Calculated properties

When Al2TiO5 (space group C2/c) is calculated with DFT (r2SCAN), the volume is 9.4 A^3/atom.

When CoMnSi₄ (space group Cmce) is calculated with DFT (r2SCAN), the Raman efficiency of the most intense line above 50 cm⁻¹ is 12812.1 10⁻⁹ per cm and steradian, the Raman efficiency summed over all non-longitudinal modes above 50 cm⁻¹ is 85920.4 10⁻⁹ per cm and steradian, the area of the most intense Raman band as a percentage of the total spectral area is 15 % and the highest Γ-point phonon frequency without LO–TO splitting is 519 1/cm.

We ran DFT (r2SCAN) on BeZnS₂ (space group Pna2₁) and found that its modulus of elasticity in shear is 49 GPa and its tensile modulus is 125 GPa.

When Zr₄C₃ (space group C2/m) is calculated with DFT-PBEsol, the mass density is 6.52 g/cc, the E_hull (compound itself excluded from the hull) is 12 meV per atom and the total density of states (TDOS) at EF is 0.35 per eV per atom.

When WC-type CrC is calculated with DFT (r2SCAN), the volume is 8.2 A^3/atom.

When Zr₂O₃S (space group P4/nmm) is calculated with hybrid DFT (HSE06), the calculated VBM–CBM gap is 2.74 eV.

When AgY₂Si₃ (space group P6̄m2) is calculated with DFT (r2SCAN), the modulus of elasticity in shear is 40 GPa and the tensile modulus is 106 GPa.

When Al₆Sb₄Te₃(213̄4) surface (space group R3) is calculated with r2SCAN+rVV10 (remark: may be polar), the specific surface energy is 0.67 J m-2.

When BeZrB (space group P6₃/mmc) is calculated with DFT (r2SCAN), the bulk modulus B0 is 177 GPa.

We ran DFT (r2SCAN) on CaCd2 (space group P63/mmc) and found that its volume is 24.9 A^3/atom.

When NbSI₃ (space group C2) is calculated with r2SCAN+rVV10, the formation energy from the elements is -0.64 eV/atom.

We ran r2SCAN+U on ordered La₂NiZr₀.₅Ti₀.₅O₆ (space group P1̄) and found that its bulk modulus B0 is 162 GPa.

We ran HSE06, with r2SCAN's spin-orbit correction on SnMgAsP (space group Pna2₁) (wavelength: 470, thickness: 500, diameter: 20, bias: 1.2, gap: HSE06, bands: semilocal) and found that its calculated energy gap of the photodiode's absorbing layer is 1.66 eV.

When Ru₂YHoB₄ (space group Pmn2₁) is calculated with DFT (r2SCAN) (remark: 4f moments left out), the net magnetization is 0.00 μB/atom.

We ran DFT (r2SCAN) on CsTaWO6 (space group Ima2) and found that its modulus of elasticity in shear is 71 GPa and its tensile modulus is 175 GPa.

We ran DFT (r2SCAN) on Be₂Zr₃Ge₂ (space group Immm) and found that its volume is 16.4 A^3/atom.